Crystal; Space group; System; Functional; Remark; Result
gas-phase dissociative electron attachment e⁻ + MgMe(NH2) → MgMe⁻ + NH2; -; -; ωB97M-V//ωB97X-D3(BJ); not checked against measurements; thermodynamic energy threshold E_thr at 0 K 2.80 eV
N-doped 180° (100) domain wall (N on the O site) in the polar orthorhombic Pca2_1 phase of Hf0.5Zr0.5O2; -; with the tetragonal pattern reversed and the polar layers in register, cations ordered in planes that alternate along c, charge -1, defect at (0.25, 0.75, 0.25) of the non-polar parent's cell, 3-fold O site, one defect per 51 Å² of wall; LDA on r2SCAN+rVV10 geometries; "not checked against measurements; uncorrected for its images' field, which can attract the wall"; magnitude of ΔE between the domains on either side of the wall 0.003 eV
gas-phase reaction Zn(OiPr)2 + HF → ZnF(OiPr) + iPrOH; -; -; transition-state theory on ωB97M-V//PBE0-D3(BJ); "not checked against measurements; the saddle lies below the separated products; the reactants first form a complex; the barrier from the reactants' complex may be much higher; at the collision or kT/h limit"; log10(k′/s⁻¹), with k′ the pseudo-first-order rate constant at 100 Pa co-reactant and 300 °C 6.9
gaseous Ta(OH)2; -; name: dihydroxotantalum; ωB97M-V//ωB97X-D3(BJ); "not checked against measurements; spin-contaminated"; VDE (anion) 0.54 eV
decomposition of chemisorbed or physisorbed N(CH3)2 to surface-bound CH3NCH2 and H on Al/Ir-terminated IrAl(110); -; -; rev-vdW-DF2; not checked against measurements; reaction energy relative to isolated adsorbed species, without coadsorbate interactions -0.54 eV
monoclinic HfO2; P2_1/c, #14; (F_O–v_O) defect complex, lowest formation energy configuration for each q; DD-r2SCAN; "the pair may not be bound; its two charges lie on unlike sites or axes; not checked against measurements"; "transition level ε(+/2+) measured from the VBM 4.30 eV; linear pressure coefficient of ε(+2/+1) − E_VBM 3 meV/GPa; pressure coefficient of the depth of the (+2/+1) charge transition level below the conduction band edge 5 meV/GPa"
the gas-phase dissociation Al(O)H → AlH + O; -; -; r2SCAN-D4//ωB97X-D3(BJ); not checked against measurements; dissociation energy at 0 K 5.42 eV
Al3Nb; I4/mmm, #139; substitutional Al on the Nb sublattice paired with a single Nb vacancy, D0_22 structure; RPBE; not checked against measurements; binding energy E_b for Nb vacancy and Al on Nb's site (energy cost of separating the pair) 0.14 eV